DFT results

Compound, Space group, Method, Remark, Result
MgCu₂SiS₃Se, Cm, r²SCAN+SOC, -, hole eff. mass (directional harmonic avg.) 0.765 m0
SrPtO₃, Cmcm, WC, doubtful, hole eff. mass (directional harmonic avg.) 1.908 m0
CdZn₃SeTe₃, R3m, HISS, -, hole eff. mass (directional harmonic avg.) 0.271 m0
ordered CdAs₁.₅P₀.₅, C2, TASK, doubtful, hole eff. mass (directional harmonic avg.) 0.765 m0
Cs2KCl3, P-3m1, MS0, doubtful, hole eff. mass (directional harmonic avg.) 2.188 m0
K₃BiF₆, R3, SCAN+rVV10, doubtful, hole eff. mass (directional harmonic avg.) 6.815 m0
RbAuClF2, C2/m, MGGAC, doubtful, hole eff. mass (directional harmonic avg.) 2.724 m0
Li2ZnF4, I4/mmm, TASK, -, hole eff. mass (directional harmonic avg.) 1.266 m0
B3As2N, Cmc21, r2SCAN, -, hole eff. mass (directional harmonic avg.) 0.432 m0; highest Γ-point phonon frequency of the simulation cell 910.2 cm^-1; formation energy referenced to the P63mc phases of BN and BAs 364.6 meV atom⁻¹
Be₄CdTe₅, I4̄m2, r2SCAN, -, hole eff. mass (directional harmonic avg.) 0.344 m0; Voigt–Reuss–Hill shear modulus 32.49 GPa; Young's modulus E in the Hill approximation 81.50 GPa; elastic stiffness constant C11 104.2 GPa; elastic stiffness constant C12 19.58 GPa
ordered KSe₀.₇₅S₀.₂₅, P3m1, r2SCAN, -, hole eff. mass (directional harmonic avg.) 1.010 m0
In3Al2P2As3, R3m, optB88-vdW, -, hole eff. mass (directional harmonic avg.) 0.081 m0
Mg₄GeS₂O₃, Cm, r2SCAN, doubtful, hole eff. mass (directional harmonic avg.) 0.968 m0
Sc₆AlN₇, Immm, r²SCAN+rVV10, -, hole eff. mass (directional harmonic avg.) 0.370 m0
BaGaTaO₅, C2/c, HLE16, -, hole eff. mass (directional harmonic avg.) 3.504 m0
BeInAlTe4, I-4, mTASK, -, hole eff. mass (directional harmonic avg.) 0.328 m0
NaAg₃ZrTe₄, P4̄3m, r²SCAN+rVV10, -, hole eff. mass (directional harmonic avg.) 0.490 m0
GaAl2P2N, Imm2, LAK, -, hole eff. mass (directional harmonic avg.) 0.386 m0
MgZn5CdS7, Cm, r²SCAN+rVV10, -, hole eff. mass (directional harmonic avg.) 0.519 m0
CaBi₂S₄, C2/m, LDA, -, hole eff. mass (directional harmonic avg.) 0.767 m0; highest Γ-point phonon frequency of the simulation cell 269.5 cm^-1
CsRb₂BiF₆, R3, GAM, doubtful, hole eff. mass (directional harmonic avg.) 3.641 m0
Sn₃CdSSe₃, R3m, r2SCAN, doubtful: the gap is so narrow that the bands may be inverted, hole eff. mass (directional harmonic avg.) 0.337 m0
K2SeO3, P-3m1, LDA, -, hole eff. mass (directional harmonic avg.) 3.468 m0
K3RbAg2Bi2, Pm, r²SCAN+rVV10, -, hole eff. mass (directional harmonic avg.) 1.513 m0